{"compound": "Cu2(NH3)4SO4", "space_group": "I-42d", "method": "r²SCAN", "ΔE (1st peak − 1st inflection point) [eV]": 1.6}
{"compound": "SiS₂F₁₂", "space_group": "R-3", "system": "element: S, hole: whole", "method": "r²SCAN", "ΔE (1st peak − 1st inflection point) [eV]": 0.4}